Formula, Symmetry, Case, Method, Remark, Result
4H-SiC, P63mc, "C on Si's site next to P on Si's site, on the quasi-cubic site of Si and the quasi-cubic site of Si, net spin 0 μB at charge +1 and 1 μB at charge 0", r2SCAN meta-GGA, "one charge is never the lowest (negative U); from an extrapolated curve; such barriers missed their lab check, and real ones can be far lower", "ΔEb for electron capture, q = +1 (classical, from potential energy curves along the configuration coordinate) 0.29 eV; non-radiative electron-capture barrier by Marcus theory, starting from charge state +1 0.19 eV; non-radiative hole-capture barrier by Marcus theory, starting from charge state 0 0.50 eV"
beta-Ga2O3, #12, "vacant Ga site, Ga sublattice position coordinated by 4 O atoms, mean separation 1.84 Å, total spin magnetization 1 μB (charge state 0), 2 μB (charge state -1), metastable state of the 0 defect", HISS, "one charge is never the lowest (negative U); may be a broken-symmetry spin state; the carrier's state changes on the way, so the curve is extrapolated; from an extrapolated curve; such barriers missed their lab check, and real ones can be far lower", "ΔEb for electron capture, q = 0 (classical, from potential energy curves along the configuration coordinate) 0.60 eV"
HfO2, #29, "Hf-site Mg, N↑ − N↓ equivalent to 0 μB at q = 0 and 1 μB at q = -1", HISS, "one charge is never the lowest (negative U); the carrier changes its orbital on the way; one vibration describes it poorly; such barriers missed their lab check, and real ones can be far lower", "classical h⁺ capture barrier (CCD curve crossing, q_initial = -1) 0.55 eV"
diamond cubic Si, -, "Se–Cl defect pair (Se(Si)–Cl(i)), N↑ − N↓ equivalent to 0 μB at q = +1 and 1 μB at q = 0", DD-r2SCAN, "it has rearranged away from the named sites; from an extrapolated curve; such barriers missed their lab check, and real ones can be far lower", "ΔEb for electron capture, q = +1 (classical, from potential energy curves along the configuration coordinate) 0.20 eV"
wurtzite ZnO, P63mc, "As on Zn's site, net spin 0 μB at charge +3 and 1 μB at charge +2", r2SCAN meta-GGA, "one charge is never the lowest (negative U); such barriers missed their lab check, and real ones can be far lower", "classical h⁺ capture barrier (CCD curve crossing, q_initial = +2) 0.00 eV"
α-Al2O3, R-3c, "Co on Al's site, net spin 3 μB at charge -1 and 2 μB at charge -2", r2SCAN meta-GGA, "such barriers missed their lab check, and real ones can be far lower", "ΔEb for electron capture, q = -1 (classical, from potential energy curves along the configuration coordinate) 0.03 eV; non-radiative electron-capture barrier by Marcus theory, starting from charge state -1 0.03 eV"
InGaZnO4, #10, "Ga–O defect pair (Ga(Zn)–O(i)), no cation disorder, net spin moment per supercell 1 μB in charge state 0 and 0 μB in charge state -1", HSE06 hybrid DFT, "one charge is never the lowest (negative U); such barriers missed their lab check, and real ones can be far lower", "ΔEb for electron capture, q = 0 (classical, from potential energy curves along the configuration coordinate) 0.03 eV; non-radiative electron-capture barrier by Marcus theory, starting from charge state 0 0.01 eV; classical h⁺ capture barrier (CCD curve crossing, q_initial = -1) 0.10 eV; non-radiative hole-capture barrier by Marcus theory, starting from charge state -1 0.01 eV"
bixbyite In2O3, Ia-3, "Ca on In's site, on the In site with 6 O neighbours at a mean 2.18 Å, net spin 2 μB at charge +1 and 1 μB at charge 0", DD-r2SCAN, "the same atoms are lower as another defect; from an extrapolated curve; such barriers missed their lab check, and real ones can be far lower", "ΔEb for electron capture, q = +1 (classical, from potential energy curves along the configuration coordinate) 0.28 eV; non-radiative electron-capture barrier by Marcus theory, starting from charge state +1 0.49 eV"
quartz (SiO2), #154, "Mg–Li defect pair (Mg(Si)–Li(i)), spin state with total moment 1 μB for defect charge +2 and 2 μB for defect charge +1, metastable form of the defect at charge +1", HISS, "it has rearranged away from the named sites; the same atoms are lower as another defect; a lower electronic state was found; one vibration describes it poorly; such barriers missed their lab check, and real ones can be far lower", "classical h⁺ capture barrier (CCD curve crossing, q_initial = +1) 0.11 eV"
zinc-blende GaAs, F-43m, "Sn on Ga's site next to a vacancy of As, net spin 0 μB at charge +2 and 1 μB at charge +1", r2SCAN meta-GGA, "one charge is never the lowest (negative U); the carrier changes its orbital on the way; from an extrapolated curve; such barriers missed their lab check, and real ones can be far lower", "ΔEb for electron capture, q = +2 (classical, from potential energy curves along the configuration coordinate) 0.00 eV"
beta-Si3N4, -, "B–C defect pair (B(Si)–C(N)), N site in a shell of 3 Si, mean radius 1.73 Å, charge states +1 and 0 with net moments of 1 μB and 0 μB respectively", DD-r2SCAN, "from an extrapolated curve; such barriers missed their lab check, and real ones can be far lower", "classical h⁺ capture barrier (CCD curve crossing, q_initial = 0) 0.02 eV; non-radiative hole-capture barrier by Marcus theory, starting from charge state 0 0.00 eV"
ordered Hf0.5Zr0.5O2, #7, "C–H defect pair (C(O)–H(i)), O site, 2 Hf + 2 Zr neighbours at a mean 2.19 Å, net moment 1 μB at charge -2 and 0 μB at charge -3, metastable form at charge -2", DD-r2SCAN, "one charge is never the lowest (negative U); the host also self-traps holes; from an extrapolated curve; such barriers missed their lab check, and real ones can be far lower", "classical h⁺ capture barrier (CCD curve crossing, q_initial = -3) 1.83 eV"
m-ZrO2, -, "O-site Cl, O site in a shell of 3 Zr, mean radius 2.09 Å, charge states +2 and +1 with net moments of 1 μB and 0 μB respectively", HSE06 hybrid DFT, "one charge is never the lowest (negative U); the host also self-traps holes; from an extrapolated curve; such barriers missed their lab check, and real ones can be far lower", "classical h⁺ capture barrier (CCD curve crossing, q_initial = +1) 0.14 eV; non-radiative hole-capture barrier by Marcus theory, starting from charge state +1 0.15 eV"